Computed values

According to PET-OMAD-S (machine-learned potential), Hf₃TiRh₄As₄ (hafnium titanium rhodium arsenide) [P4̄3m] has a shear modulus (Hill average) of 58.61 GPa, a Young's modulus (Hill average) of 157.0 GPa, a highest zone-centre vibration of the computed cell of 251.9 cm⁻¹, an energy of mixing from TiRhAs and HfRhAs in the F-43m structure of 4.033 meV/atom, a Poisson's ratio (Hill average) of 0.339 and a longitudinal speed of sound in a polycrystal of 4.883 km/s. At the r2SCAN level, Sn₅Si₇ (tin silicide) [P3m1] shows a volume of 25.9 Å³ per atom. At the r2SCAN-L level, TaNbAu3 [Cmcm] shows a formation energy of -0.04 eV per atom. At the PBEsol level, ordered Sn₀.₅Ge₂.₅Pb₂ [R3m] shows a density of states within about 0.2 eV of the Fermi level of 0.145 states/eV per atom. At the MS0 level, intermetallic RuRh₂ [I4/mmm] shows a density of states within about 0.2 eV of the Fermi level of 0.892 states/eV per atom and a mean Fermi velocity of 5.782 10⁵ m/s. According to PET-MAD-S 1.6 (machine-learned potential), intermetallic SrAg₂Al [R3̄m] has a bulk modulus of 45 GPa. According to MS0, Ta₄CN [I4̄m2] has a density of states within about 0.2 eV of the Fermi level of 0.721 states/eV per atom. According to LDA+SOC, FrAsN₂ [Fd3̄m] has a longitudinal speed of sound in a polycrystal of 5.277 km/s, a transverse speed of sound in a polycrystal of 3.109 km/s and an elastic Debye temperature of 401.9 K.